Calculated properties

## melt-quenched amorphous InGaZnO4 (quench rate 3 K/ps), O atom (bonded to 2 In and 2 Zn; 3.80 Å from the defect) at an O vacancy (charge 0; the missing O was bonded to 3 In; nearest metals In at 1.7 Å, In at 2.1 Å, In at 2.4 Å, Ga at 2.9 Å and Ga at 3.5 Å)
HSE06 on r2SCAN geometries results
remark: such values missed their lab check; a learned potential made the glass
quadrupole coupling C_Q of ¹⁷O: -1.60 MHz